Computed values

Task: estimate the r2SCAN on HSE06 geometries result for the (F_C–Ga_Si) defect complex in 4H-CSi (4H polytype, charge +1, spin 1/2, on the hexagonal site of Si and the quasi-cubic site of C, about C1 symmetry, nucleus: Si with 4 C at 1.84 to 1.90 Å, 3.14 Å from the atom with the most spin) (remark: this charge is never the stable one; the isotropic part lacks core polarization).
Answer: isotropic HFCC of ²⁹Si -80.7 MHz and ²⁹Si dipolar hyperfine coupling T (A∥ = a_iso + 2T) -1.19 MHz

Task: estimate the HSE06 on r2SCAN geometries result for the recoil ejection of HfCl from the surface of hydroxylated monoclinic HfO2(-111), with 2.3 terminal OH and 2.3 bridging OH per nm², then modified (OH replaced by Cl: 3.1 per nm²) (kick along the outward normal to the group HfCl as a whole with ligands that it shared with its neighbours, which has 6 Hf-O, 1 Hf-Cl and 1 Cl-Hf bonds to the surface and whose Hf lies 2.51 Å below the highest atom, 1.31 nm² cell at 0 K) (remark: not checked against measurements).
Answer: E_removal (neutral HfCl to infinite separation, unrelaxed) 21.71 eV

Task: estimate the r2SCAN with semicore states result for an O atom (bonded to 2 Ga and 2 Zn at 1.89 to 2.12 Å) in non-crystalline Ga-Zn oxide of metal composition Ga:Zn = 1:5 (non-defective cell, melt-quench realization 3) (remark: such values missed their lab check; a learned potential made the glass; the sign means little, as η is near 1).
Answer: ¹⁷O NMR quadrupolar coupling parameter C_Q 2.18 MHz

Q: What does HSE06 hybrid DFT give for H interstitial in amorphous In-Si-Zn-O (In:Si:Zn = 3:1:2) (model 3 (145 atoms/cell), Fermi level at EC, reservoir ½H2) (remark: a learned potential made the glass; the activation energy is too high, to judge by measurements on In-Ga-Zn oxides)?
A: The E_f + Em (lowest formation energy, long-range migration barrier), q = +1 is 0.18 eV.